Simulation summary

According to LDA, Li2BSb (Fm-3m) (remark: doubtful) has a density of states within about 0.4 eV of the Fermi energy of 0.237 states/eV per atom.

According to revPBE, AlGaP2 (P-4m2) (superlattice period 4 + 4) has an average electron effective mass of 0.37 m₀.

At the PBE level, Ni3SeS (R32) (superlattice period 2 + 2) shows a density of states within about 0.4 eV of the Fermi energy of 0.487 states/eV per atom.

At the r²SCAN level, Mg2CdZnSe4 (C2/m) shows a crystal density of 5.433 g/cm^3, a mean nearest-neighbour (NN) spacing of 2.718 Å, a lattice parameter a of 12.86 Å, a b-axis length of 3.884 Å, a length of lattice vector c of 6.744 Å and a conventional unit-cell parameter β of 100.2 °.

According to MACE-MPA-0 (machine-learned potential), BaNi2AsP (Cmmm) (superlattice period 1 + 1) has a formation energy from the elements of -0.73 eV per atom.

At the HSE06@PBE level, a sheet of MoTe2 (two layers, turned 180°, Te over Mo) shows a theoretical band gap of 1.38 eV.

At the PBE level, Pb4SSeTe2 (Pm) shows a volume per atom of 32.8 Å3/atom.

According to r²SCAN, CoNiSi4 (P4/mmm) (superlattice period 1 + 1) has a volume per atom of 12.6 Å3/atom.

According to r²SCAN, NbP (I41md) has a volume per atom of 16.1 Å3/atom.

According to PBEsol, Ba2AsPBr2 (P1) (superlattice period 1 + 1) has a formation energy from the elements of -1.01 eV per atom.

At the PBE level, H2CaCdO2Cl2 (P3m1) (3 + 3 superlattice) (remark: doubtful) shows a hole conductivity effective mass (directional harmonic mean) of 2.047 m₀.

At the r²SCAN level, CeCu2SiGe (I4mm) shows a theoretical band gap of 0.00 eV.